When the (1 0 0) facet of tetragonal Cu5Al2Si (copper aluminum silicide) in I4/mmm, tetragonal (3.8 Å thick) is calculated with PBEsol, the surface energy is 1.47 J/m2.
We ran PBEsol on the (10-10) surface of AcOH in R-3m (3.6 Å film) and found that its surface energy is 0.91 J/m2.
When the (10-10) facet of rhombohedral La-Sc compound La2Sc in R32, rhombohedral (7.1 Å thick) is calculated with HSE12s+SOC (remark: doubtful: it includes the strain energy of another functional's geometry), the surface energy is 0.81 J/m2.
We ran PBEsol on the (10-10) facet of hexagonal Y-Ni-Ga-Sn compound Y3NiGa3Sn2 in P-62m, hexagonal (18.7 Å thick) and found that its surface energy is 0.94 J/m2.
When the (11-20) facet of trigonal SrAl2H2 (strontium aluminum hydride) in P-3m1, trigonal (11.3 Å thick) is calculated with PBEsol, the surface energy is 1.17 J/m2.
When the (1 0 0) facet of tetragonal Ir-Cu-Zn-Ga compound IrCuZnGa in I-4m2, tetragonal (3.8 Å thick) is calculated with vdW-DF-C09 (remark: doubtful: it includes the strain energy of another functional's geometry), the surface energy is 1.99 J/m2.
We ran MEAM (force field) on the (0 0 1) facet of monoclinic Co-Ni compound CoNi in C2/m, monoclinic (7.5 Å thick) and found that its surface energy is 1.83 J/m2.
When the (0 1 0) facet of monoclinic AgTeI in C2/m, monoclinic (10.5 Å thick) is calculated with HSE06 (remark: doubtful: it includes the strain energy of another functional's geometry), the surface energy is 0.36 J/m2.
When the (1 0 1) facet of tetragonal Mo-Ir compound MoIr in P4/mmm, tetragonal (8.9 Å thick) is calculated with r2SCAN, the surface energy is 2.67 J/m2.
When the (110) surface of Ni4Zn in I4/m (11.8 Å film) is calculated with MACE-MPA-0 (machine-learned potential), the surface energy is 2.74 J/m2.
We ran r2SCAN on the (11-20) facet of trigonal Ba-Rh compound Ba2Rh in P-3m1, trigonal (8.8 Å thick) and found that its surface energy is 0.37 J/m2.
We ran HSE03 on the (1 0 0) facet of monoclinic Mn-Pd-Ag compound Mn2Pd6Ag in C2/m, monoclinic (8.2 Å thick) (remark: not the ground state; doubtful: it includes the strain energy of another functional's geometry) and found that its surface energy is 1.57 J/m2.